{"compound": "amorphous In-Ga-Zn-O (In:Ga:Zn = 3:2:1)", "system": "O atom (neighbours In at 2.06 Å (which has 6 O), In at 2.13 Å (5 O), Zn at 2.14 Å (5 O), In at 2.37 Å (4 O); 3.51 Å from the defect) at an O vacancy holding one H (charge -1; as H on metal; the missing O was bonded to 2 In, 1 Ga and 1 Zn; nearest metals Ga at 1.6 Å, In at 2.1 Å, In at 2.2 Å, Zn at 2.9 Å and Zn at 3.0 Å)", "method": "r²SCAN ΔSCF", "remark": "not checked against measurements; a learned potential made the glass; it may ionize in a larger cell; metals trap two of the electrons, and in HSE06 such forms are almost never as stable as charge +1; without the cell's charged background, about 0.2 eV higher per unit of positive charge", "ΔEB(O 1s) with respect to the pristine-film O average [eV]": -0.78}
{"compound": "amorphous indium gallium oxide with an atomic In:Ga ratio of 3:1", "system": "O atom (bonded to 3 In and 1 Ga at 2.12 to 2.23 Å), non-defective cell, melt-quench realization 7", "method": "DFT (r2SCAN)", "remark": "such values missed their lab check; a learned potential made the glass", "¹⁷O quadrupole coupling constant (C_Q) [MHz]": -2.45, "electric-field-gradient (EFG) asymmetry η": 0.54}
{"compound": "Sb substituting for Si at the coincidence interface of tetragonal MoSi₂(110) with TiN(001)", "system": "1 solute per 1.06 nm², 6:12 surface unit cell match, twist angle 1.7°, TiN strain 2.7% and -3.8%", "method": "DFT (r2SCAN)", "remark": "not checked against measurements; an idealized interface, with no sites tried inside the TiN", "free-surface segregation energy from a substitutional site in bulk MoSi₂ (negative if bound), solute on the MoSi₂ fracture surface [eV]": -2.62}
{"compound": "amorphous InGaZnO₄ (a-InGaZnO₄)", "system": "Zn atom (bonded to 4 O; 3.98 Å from the defect) at an O vacancy with one H 2.3 Å away (charge +1; as H on metal; the missing O was bonded to 1 In, 1 Ga and 2 Zn; the metals nearest to the vacant site are Ga at 2.0 Å, Zn at 2.2 Å, Zn at 2.4 Å, In at 3.0 Å and Ga at 3.1 Å)", "method": "DFT (r2SCAN)", "remark": "such values missed their lab check; a learned potential made the glass", "⁶⁷Zn quadrupole coupling constant (C_Q) [MHz]": 16.3, "electric-field-gradient (EFG) asymmetry η": 0.38}
{"compound": "germanium", "system": "substitutional Tc (Tc(Ge)), net magnetization 1 μB (q = 0), 0 μB (q = -1)", "method": "HISS", "remark": "such barriers missed their lab check, and real ones can be far lower", "classical electron trapping barrier from configuration-coordinate potential energy curves, defect charge 0 before capture [eV]": 1.44, "Marcus barrier for electron capture in charge state 0 [eV]": 1.89, "Marcus barrier for valence-band hole capture by the -1 charge state [eV]": 0.29}
{"compound": "clean (010) surface of β-Ga₂O₃", "system": "N atom (in NH2; bonded to 2 H, and to 2 Ga of the surface) of the adsorbed product of the step NH3 → NH2* + H* (NH3 dissociates at a bond to H), 0.73 nm⁻² coverage", "method": "r²SCAN on r²SCAN+rVV10 geometries", "remark": "the surface is metastable, as it has a lower form; the product may have lower forms", "Q_Bader of N (ground state) [e]": -1.35, "Bader charge of N with the core hole (hole charge included) [e]": -1.26, "core-hole-induced increase in the adsorbate's Bader electron count (overestimates CT)": 0.41}
{"compound": "OH-terminated α-cristobalite SiO₂(101), 4.9 single SiOH/nm²", "system": "reaction O-InCl2* + Sb(SiMe3)3 → O-InCl(Sb(SiMe3)2)* + SiMe3Cl (ligand swap with a co-reactant; following O-H* + InCl3 → O-InCl2* + HCl; the grafted In is bonded to one O and one OH of the surface), slab model with a 1.63 nm² lateral cell", "method": "ωB97M-V//r²SCAN+rVV10", "remark": "not checked against measurements", "pre-reaction adsorption energy, negative when bound [eV]": -1.64, "energy change on going from the separated reactants to the separated products [eV]": -1.33, "E_rxn with the gaseous product still adsorbed, relative to the separated reactants [eV]": -1.99, "energy cost of desorbing the gaseous product from the surface [eV]": 0.65}
{"compound": "a free-standing (101) film of 3 cation layers cut from tetragonal (P42/nmc) HfO2", "system": "indexed on a 3.6 × 3.6 × 5.2 Å cell, with 4 H2O taken up on each face per 45 Å² cell", "method": "r²SCAN+rVV10", "remark": "not checked against measurements; the bare film is only metastable; it may have no barrier to the lower form; sensitive to the arrangement of H; only metastable", "ionization potential change ΔI compared with the bare slab (bulk valence band top to vacuum level, both faces averaged) [eV]": -1.96}
{"compound": "F atom transfer from adsorbed SiFI₃ to the Si-terminated Mo₅Si₃(110) surface, leaving SiI₃*", "method": "harmonic transition-state theory on RPBE//rev-vdW-DF2", "remark": "the path may rise further; only an estimate, as no saddle converged; further bonds break past the saddle; the reactant is unbound in this method, so this means little", "200 °C forward rate constant, log10(k/s⁻¹)": 11.7, "300 °C forward rate constant, log10(k/s⁻¹)": 11.8, "400 °C forward rate constant, log10(k/s⁻¹)": 11.9}
{"compound": "aluminium antimonide", "system": "Fe interstitial defect (Feᵢ), charge-neutral, N↑ − N↓ = 2", "method": "PBEsol (partly with r²SCAN force constants) + T-matrix and Boltzmann transport", "remark": "the same calculation in r2SCAN missed its lab check; leaves out scattering by the defect's spin or reorientation", "lattice thermal conductivity (LTC) with 1 × 10^17 defects/cm^3 at T = 300 K [W/(m K)]": 40.7, "phononic thermal conductivity at 300 K with 1 × 10¹⁸ defects per cubic centimeter [W/(m K)]": 40.3, "lattice heat conductivity for 1 × 10¹⁹ defects per cubic centimeter at 300 K [W/(m K)]": 37.3, "phononic thermal conductivity at 300 K with 1 × 10²⁰ defects per cubic centimeter [W/(m K)]": 24.7, "lattice thermal conductivity κL (300 K, 1e21 defects/cm³) [W/(m K)]": 10.2}
{"compound": "H_i in a-In-W-Zn-O (In:W:Zn = 3:1:2)", "system": "charge +1, hydroxyl O bonded to In at 2.21, 2.25 and 2.25 Å, next O at 1.52 Å from H", "method": "DFT (r2SCAN)", "remark": "a learned potential made the glass; this method's wavenumbers just missed their lab check", "harmonic O–H stretch wavenumber [1/cm]": 2510, "interatomic distance of the O–H bond [Å]": 1.029, "q_Bader(H) [e]": 0.63}
{"compound": "amorphous indium zinc oxide with an atomic In:Zn ratio of 5:1", "system": "O atom (bonded to 4 In; 2.93 Å from the defect) at interstitial H (charge -1; as H on metal; nearest metals Zn at 1.8 Å, In at 2.0 Å, In at 3.3 Å, In at 3.3 Å and In at 3.4 Å)", "method": "LAK on r²SCAN geometries", "remark": "such values missed their lab check; a learned potential made the glass; usually not the lowest form at this charge", "¹⁷O quadrupole coupling constant (C_Q) [MHz]": -3.05}
{"compound": "amorphous gallium zinc oxide with an atomic Ga:Zn ratio of 1:5", "system": "Zn atom (bonded to 4 O; 3.57 Å from the defect) at an O vacancy (charge 0; the missing O was bonded to 1 Ga and 2 Zn; nearest metals Ga at 1.5 Å, Zn at 1.5 Å, Zn at 2.2 Å, Zn at 3.2 Å and Zn at 3.6 Å)", "method": "HSE06 on r²SCAN geometries", "remark": "such values missed their lab check; a learned potential made the glass", "⁶⁷Zn quadrupole coupling constant (C_Q) [MHz]": 19.4}
{"compound": "gaseous PdCl2(cod)⁺", "system": "cation of: dichloro(1,5-cyclooctadiene)palladium", "method": "ωB97M-V//ωB97X-D3(BJ)", "ground state multiplicity M": 2}
{"compound": "gas-phase reaction WCl₄F + HF → WCl₃F₂ + HCl", "method": "PW6B95-D3(BJ)//ωB97X-D3(BJ)", "remark": "the same calculation in ωB97M-V missed its lab check on transition metals' reaction enthalpies; strong spin-orbit coupling is left out", "H(products) − H(reactants) at 298 K [kJ mol⁻¹]": -11.0}
{"compound": "4H-SiC", "space_group": "P63mc", "system": "vanadium (V, which isn't a vacancy) on Si's site next to a vacancy of C, on the hexagonal site of C and the hexagonal site of Si, net spin 1 μB at charge +2 and 2 μB at charge +1, in a metastable form at charge +2", "method": "DD-r²SCAN", "mass-weighted structural difference ΔQ = (Σ mi ΔR_i²)^½ between charge states +2 and +1 [amu^½ Å]": 1.00, "largest shift in atomic position between the relaxed +2 and +1 charge states [Å]": 0.10}
{"compound": "Ru(0001) with 0.25 ML of O in hcp hollows, (2×2)", "system": "band of the C-H stretch of CH3 bonded to Al and Ru (the lower in wavenumber of 2 such; one mode per cell) at the reacting site after the step AlMe3 → AlMe2* + Me*, computational cell 1.0 nm² in area", "method": "r²SCAN+rVV10", "remark": "such values missed their lab check in r2SCAN+rVV10; the product may have lower forms", "vibrational frequency in the harmonic approximation [1/cm]": 2876, "anharmonic frequency (Morse estimate) [1/cm]": 2745, "harmonic wavenumber after deuteration (H → D) [1/cm]": 2087}
{"compound": "amorphous indium gallium oxide with an atomic In:Ga ratio of 1:2", "system": "O atom (bonded to 1 In and 2 Ga; 3.63 Å from the defect) at interstitial H (charge +1; as a hydroxyl; nearest metals Ga at 2.3 Å, Ga at 2.4 Å, In at 2.5 Å, Ga at 3.0 Å and In at 3.0 Å)", "method": "HSE06 on r²SCAN geometries", "remark": "such values missed their lab check; a learned potential made the glass", "¹⁷O quadrupole coupling constant (C_Q) [MHz]": 4.84}
{"compound": "bilayer of a-Hf₀.₅Zr₀.₅O₂ on top of a-SiO₂", "system": "Si atom (bonded to 4 O at 1.57 to 1.73 Å; 2.1 Å from the defect's centre; 1.6 Å into the amorphous SiO2 from the interface) at an O vacancy (charge +2; 3.1 Å into the amorphous SiO2 from the interface) in a stack", "method": "HSE06 ΔSCF", "remark": "atoms' shifts narrowly missed their lab check; one small model of the interface; includes a wider rearrangement of the stack; the frozen core made Si's shifts 12% too large in test molecules", "Si 2p core-electron binding energy shift (ΔCEBE), zeroed at the interior average of the amorphous SiO₂ film without the defect [eV]": 0.76}
{"compound": "oxygen monovacancy in the near-interface region of nitrogen-incorporated SiO₂ on the 4H-SiC polar faces", "system": "5.6 Å into the amorphous SiO2 from interface 1, the Si face, (0001), of 4H-SiC against nitrided SiO2, total charge 0, reaction: Si-Si + HF → Si-F + H-Si", "method": "HSE06 + transition-state theory with a kT/h prefactor", "remark": "one path at one site in one model; an end point may not be fully relaxed; may include a change elsewhere in the stack; more than one step, with one saddle converged; not checked against measurements", "base-10 logarithm of the zero-point-corrected forward rate in s⁻¹ at 125 °C": -4.8, "base-10 logarithm of the zero-point-corrected forward rate in s⁻¹ at 400 °C": 2.7, "log10 kr (s⁻¹, ZPE-corrected, T = 125 °C)": -37.9, "log10 kr (s⁻¹, ZPE-corrected, T = 400 °C)": -16.9}
{"compound": "bare anatase TiO2(101)", "system": "Si atom (in F3Si; bonded to 3 F, and to O of the surface) of reacted SiF4 (split into F3Si (on O and Ti) and F (on Ti)), coverage 0.86 per nm²", "method": "r²SCAN ΔSCF on r²SCAN+rVV10 geometries", "remark": "its lab check passed, but had no case like this; other products may be lower", "BE(Si 2p3/2) relative to E_vac of the surface prior to adsorption (single-line experimental calibration) [eV]": 109.46}
{"compound": "K substituted at the Ta position in non-crystalline TaC", "system": "site-averaged", "method": "RPBE on r²SCAN geometries", "remark": "not checked against measurements; a learned potential made the glass; some hops differ from the host atom's; sites were chosen for an easy hop of the host's atom", "binding energy to a neighboring Ta vacancy (positive = attractive) [eV]": 1.57}
{"compound": "beta-Si3N4", "space_group": "P63/m", "system": "interstitial Ir, charge +1, spin 1, about S6 symmetry, nucleus: Ir with 6 N at 2.46 Å and 6 Si at 2.81 Å, part of the defect and with the most spin", "method": "PBEsol on HSE06 geometries", "remark": "transition-metal guests' couplings missed their lab check; much of the isotropic part may be the PAW potential's error; the PAW potential made test molecules' isotropic parts too large; the orbital term is left out, and may be large; the isotropic part lacks core polarization", "¹⁹³Ir isotropic hyperfine coupling constant A_iso [MHz]": -95.5}
{"compound": "added lanthanum atom in amorphous SiOₓ at x = 1.75", "system": "charge state q = +2, lowest-energy site per supercell, averaged over supercells", "method": "DFT (r2SCAN)", "remark": "this method missed its lab check; the glass is a bond-switching model", "distance from La to its nearest neighbor [Å]": 2.55}